Calculated properties

We ran BEEF-vdW on the (10-10) surface of Nb5Mo4 in P-3m1 (7.8 Å film) and found that its density of states within about 0.2 eV of the Fermi level is 0.929 states/eV per atom.
When a (111)-oriented film of Cu2P (≈12 Å thick, Cu → Ir substitution at the outermost Cu sites) is calculated with hybrid DFT (HSE06), the density of states within about 0.2 eV of the Fermi level is 0.367 states/eV per atom.
When a (001)-oriented Nb8Fe surface in No. 69 (film thickness 6.8 Å) is calculated with PBEsol+SOC, the density of states within about 0.2 eV of the Fermi level is 1.241 states/eV per atom, the largest spin moment on one atom is 1.440 μB and the largest orbital moment on one atom, in size is 0.040 μB.
When a (110)-oriented Mn2CoSn surface in No. 216 (film thickness 6.3 Å) is calculated with hybrid DFT (HSE06), the density of states within about 0.2 eV of the Fermi level is 0.193 states/eV per atom and the largest spin moment on one atom is 4.179 μB.
We ran hybrid DFT (HSE06) on TaNbNi in No. 69 and found that its density of states within about 0.2 eV of the Fermi level is 0.791 states/eV per atom.
When a (100)-oriented Y8IrZn2 surface in No. 12 (film thickness 8.4 Å) is calculated with hybrid DFT (HSE06), the density of states within about 0.2 eV of the Fermi level is 0.845 states/eV per atom.
We ran hybrid DFT (HSE06) on a (100)-oriented Mg2Ru2Sn surface in No. 127 (film thickness 13.2 Å) and found that its density of states within about 0.2 eV of the Fermi level is 0.518 states/eV per atom.
When PdFeOTe in No. 129 is calculated with DFT (r2SCAN) (remark: doubtful: it relaxed to a cell whose proportions differ from the given one's by over 8%), the density of states within about 0.2 eV of the Fermi level is 0.431 states/eV per atom, the spin polarisation near the Fermi level is -22.60 % and the largest spin moment on one atom is 3.718 μB.
We ran DFT (r2SCAN) on the (10-10) surface of Ti3MoAl2 in P-3m1 (3.9 Å film) and found that its density of states within about 0.2 eV of the Fermi level is 1.214 states/eV per atom.
When the (100) surface of B19 MoRh in Pmma (13.1 Å film) is calculated with DFT (PBEsol), the density of states within about 0.2 eV of the Fermi level is 0.817 states/eV per atom.
When a (010)-oriented V5Ru6Zn surface in No. 65 (film thickness 6.3 Å) is calculated with hybrid DFT (HSE06), the density of states within about 0.2 eV of the Fermi level is 0.747 states/eV per atom.
When the (100) surface of Mg4Ag3 in I4/mmm (5.0 Å film) is calculated with hybrid DFT (HSE06) (remark: doubtful), the density of states within about 0.2 eV of the Fermi level is 0.311 states/eV per atom.
We ran rev-vdW-DF2 on PtCu3 in No. 139 and found that its density of states within about 0.2 eV of the Fermi level is 0.274 states/eV per atom.
When a (100)-oriented Zr6MoRh surface in No. 139 (film thickness 11.6 Å) is calculated with DFT (r2SCAN), the density of states within about 0.2 eV of the Fermi level is 1.089 states/eV per atom.
When a (0001)-oriented BaPb3 surface in No. 166 (film thickness 5.7 Å) is calculated with hybrid DFT (HSE06) (remark: doubtful), the density of states within about 0.2 eV of the Fermi level is 0.453 states/eV per atom.
When the (110) surface of PrAu2In in Fm-3m (5.0 Å film) is calculated with DFT (PBEsol), the density of states within about 0.2 eV of the Fermi level is 2.165 states/eV per atom, the spin polarisation near the Fermi level is 78.43 % and the largest spin moment on one atom is 2.137 μB.
When a (100)-oriented NiAl2 surface in No. 12 (film thickness 6.4 Å) is calculated with DFT (PBEsol) (remark: doubtful), the density of states within about 0.2 eV of the Fermi level is 0.487 states/eV per atom.
When a (110)-oriented HfZr5In4 surface in No. 123 (film thickness 6.6 Å) is calculated with r²SCAN+SOC, the density of states within about 0.2 eV of the Fermi level is 1.116 states/eV per atom.
We ran r²SCAN+D3(BJ) on a (100)-oriented NbVB surface in No. 139 (film thickness 8.2 Å) and found that its density of states within about 0.2 eV of the Fermi level is 0.700 states/eV per atom.
When MgRuCoGe in No. 216 is calculated with optB86b-vdW, the density of states within about 0.2 eV of the Fermi level is 0.557 states/eV per atom and the mean Fermi velocity is 4.411 10⁵ m/s.
We ran hybrid DFT (HSE06) on a (110)-oriented Hf5VRu4 surface in No. 123 (film thickness 4.5 Å) (remark: not the ground state; doubtful) and found that its density of states within about 0.2 eV of the Fermi level is 0.548 states/eV per atom.
We ran DFT (r2SCAN) on a (100)-oriented Zr2Rh2In surface in No. 127 (film thickness 3.7 Å) and found that its density of states within about 0.2 eV of the Fermi level is 0.902 states/eV per atom.
We ran SOGGA on the (110) surface of Mg8Pt2Ni in C2/m (4.3 Å film) and found that its density of states within about 0.2 eV of the Fermi level is 0.537 states/eV per atom.
When the (11-20) surface of Mo2Ru3Ni in P3m1 (8.1 Å film) is calculated with DFT (r2SCAN), the density of states within about 0.2 eV of the Fermi level is 1.113 states/eV per atom.